First-principles data

c-silicon, Ga_Si-Cr_i complex, charge 0, spin 5/2, about C3v symmetry, nucleus: Si with 4 Si at 2.32 to 2.35 Å, 4.82 Å from the atom with the most spin, mean of 3 alike / HSE06 (remark: the isotropic part lacks core polarization) / isotropic hyperfine interaction with the ²⁹Si nucleus -5.32 MHz / ²⁹Si anisotropic HFCC A_aniso (A∥ = A_iso + 2A_aniso) -0.32 MHz